Calculated properties

At the r2SCAN+rVV10 level, a slab model of the orthorhombic Pca21 HfO₂ (100) surface (free-standing, 6 cation layers) (polar axis c, 1×2 cell, bare, doped with 2 Lu for Hf and 1 O vacancy per 51 Å² cell, dopants in the second cation layer) (remark: not checked against measurements) shows a mean CN_eff(Lu) of 5.7, an average Lu bond length of 2.171 Å, an average Bader charge on the lutetium atoms of 2.10 e, a shortest interatomic distance d(Lu–Lu) of 3.69 Å, a nearest oxygen vacancy–lutetium distance of 2.06 Å and a mean per-bond change in bond vector at large distances from the dopants of 0.02 Å.